Calculated properties

strontium calcium sulfide Sr2CaS3 [Immm, #71] | r2SCAN+rVV10 (remark: without LO-TO splitting) | highest optical phonon frequency at Γ: 244 1/cm